Simulation summary

r²SCAN run on ordered Hf0.2Zr0.8Zn (P4/mmm, #123) finished: calculated band gap with spin-orbit coupling = 0.00 eV